Simulation summary

Task: estimate the HISS result for an interfacial Al dangling bond backed by three N, with O added, in Si$_{3}$N$_{4}$ on the polar faces of Al$_{0.25}$Ga$_{0.75}$N (0.7 Å into Al$_{0.25}$Ga$_{0.75}$N from its metal-face (0001) plane, which forms interface 1 with Si$_{3}$N$_{4}$) (remark: one site in one model; shallow levels aren't counted; a lower structure may be missing; the passivant also bonds to other atoms; the defect moves or rebonds away from this site).
Answer: charge state stable throughout the band gap of Al$_{0.25}$Ga$_{0.75}$N -1 e